Calculations on Cd2Sn2AsSb3 in C2 with r2SCAN+rVV10 yield a formation enthalpy of -0.07 eV per atom.